{"formula": "Ru growth on Ru(10-15) by thermal ALD with sequential pulses of Ru(η6-ethylbenzene)(η4-1,3-cyclohexadiene) and N2H4", "case": "doses: 10 Pa for 2 s then 100 Pa for 10 s, with 5 s purges, PhEt: ethylbenzene, chd: 1,3-cyclohexadiene", "xc": "a mean-field microkinetic model on optB88-vdW//rev-vdW-DF2 (worse than guessing on published processes)", "remark": "this model missed its lab check; every site acts as a step edge in the model; the precursor already loosens a ligand as it lands; the model has no sink for the precursor's carbon, so any that stays limits growth; unlimited, CVD-like growth from an endless supply of gas, with solid C favoured", "net areal density of Ru atoms added per cycle at 200 °C [atoms/nm²]": 9.2, "net areal density of Ru atoms added per cycle at 300 °C [atoms/nm²]": 2000, "net areal density of Ru atoms added per cycle at 400 °C [atoms/nm²]": 42000}